NiRhTa in P6_3/mmc; DFT (PBEsol); lowest optical phonon at the zone centre (negative if imaginary) 97.10 cm⁻¹
Al2GaN3 in Imm2; DFT (PBEsol); formation energy -1.16 eV/atom
atokite (SnPd3); DFT (PBEsol); shear modulus (Hill average) 66.99 GPa; Young's modulus (Hill average) 178.7 GPa; elastic constant C11 245.6 GPa; elastic constant C12 146.0 GPa; elastic constant C44 81.68 GPa; Poisson's ratio (Hill average) 0.334
InSc2YN4 in Cmmm, +1% biaxial strain in the (001) plane; DFT (r2SCAN); lowest optical phonon at the zone centre (negative if imaginary) 116.3 cm⁻¹
MoFe2InN in P4/mmm; DFT (r2SCAN); volume 12.8 Å³/atom
HfSSe in P6_3mc; rVV10; lowest optical phonon at the zone centre (negative if imaginary) 17.61 cm⁻¹
Zn3HgSnS3Te2 in Cm; r²SCAN+rVV10; hole mass (harmonic mean over directions) 0.384 m_e
As2SO6 in C2/c; DFT (PBEsol); formation energy -1.25 eV/atom; vs measured: As2SO6 (phase not stated): formation enthalpy = -1194.3 kJ/mol (298.15 K)